Simulation summary

According to r2SCAN, an O atom (neighbours Zn at 1.90 Å (which has 4 O), In at 2.06 Å (5 O), In at 2.11 Å (4 O); 2.69 Å from the defect) at an O vacancy holding one H (charge 0; as H on metal; the missing O was bonded to 1 In, 1 Ga and 1 Zn; nearest metals Ga at 1.7 Å, Zn at 1.9 Å, Zn at 2.9 Å, In at 3.1 Å and In at 3.6 Å) in low-density amorphous InGaZnO4 (5.24 g/cm³) (remark: not checked against measurements; a learned potential made the glass; it may ionize in a larger cell) has an isotropic ¹⁷O hyperfine constant a_iso of -94.0 MHz, a ¹⁷O hyperfine principal value (smallest in magnitude) of -85.0 MHz, a ¹⁷O hyperfine tensor eigenvalue of second-largest magnitude of -86.0 MHz and a largest-magnitude ¹⁷O A-tensor principal component of -112 MHz.